| Formula | Space group | Functional | Result |
|---|---|---|---|
| Ta8Ba7O24 | P-3m1, trigonal | r²SCAN | bulk modulus 159 GPa |
| (11-20) AlLa3N surface | P6_3/mmc, hexagonal | r²SCAN | work function 2.75 eV |
| W4C3O2 | R-3m, rhombohedral | r²SCAN | volume 11.0 Å³/atom |
| Th2Rh2O7 | Fd-3m, cubic | r²SCAN | computed band gap 1.31 eV |
| Sn2InCd4Li8SbTe16 | Pm, monoclinic | HSE | computed band gap 0.90 eV |
| Ga2Cu2TeS3 | C2, monoclinic | r²SCAN | density 4.95 g/cm³; energy above competing phases 42 meV/atom; cohesive energy 3.64 eV/atom |
| AlZr2N | P6_3/mmc, hexagonal | r²SCAN | resistivity at 300 K 24.4 μΩ cm |
| Lu2NaCsTe4 | Cmcm, orthorhombic | r²SCAN+rVV10 | magnetic moment 0.00 μB/atom |